First-principles data

DFT (PBE) predicts that SrLaTe2 (No. 129) has an energy of formation of -1.65 eV per atom.
r2SCAN+rVV10 predicts that IrNbO2Cl4 (No. 12) has an energy of formation of -1.44 eV per atom.
DFT (PBEsol) gives K4Li3Be3(BF4)F12 (R3c) an energy of formation of -3.08 eV per atom.
HSE06+D3 gives Sr3Pb5TeBr14 (No. 44) an energy of formation of -1.46 eV per atom.
r2SCAN meta-GGA predicts that Tl3BiSnSe4 (No. 156) has an energy of formation of -0.45 eV per atom.
DFT (PBE) gives Y2MgSn2 (P4/mbm) an energy of formation of -0.65 eV per atom.
r2SCAN meta-GGA predicts that LaNi3Pt2 (No. 65) has an energy of formation of -0.60 eV per atom.
r2SCAN meta-GGA predicts that AgZnGaS3 (No. 8) has an energy of formation of -0.73 eV per atom.